First-principles data

Calculations on LiSb₂Y in P4/nmm, tetragonal (ISPIN = 1) with r2SCAN meta-GGA yield a volume of 24.5 Å³/atom.